Task: estimate the harmonic transition-state theory on rev-vdW-DF2 result for C2H4* → CH2CH* + H* on Ru(10-11) (remark: this method missed its lab check on barriers).
Answer: decadic logarithm of the forward rate coefficient in s⁻¹ at 200 °C 10.5, decadic logarithm of the forward rate coefficient in s⁻¹ at 300 °C 10.9, decadic logarithm of the forward rate coefficient in s⁻¹ at 400 °C 11.2, log10 of the site-normalized backward rate constant in s⁻¹ at unit coverages, 300 °C 7.4 and reactive sticking coefficient at 300 °C (log10) 0.0